DFT results

According to r²SCAN, F diffusion along the Σ7 (21-30)[0001] symmetric tilt grain boundary in hcp Ru (remark: this method missed its lab check) has a migration barrier of the pair of substitutional F and a vacancy on Ru sites (along [0001]) of 2.21 eV, a migration barrier of the pair of substitutional F and a vacancy on Ru sites (along [4-510]) of 3.26 eV, a migration barrier of the interstitial F (along [0001]) of 0.68 eV and a migration barrier of the interstitial F (along [4-510]) of 2.80 eV.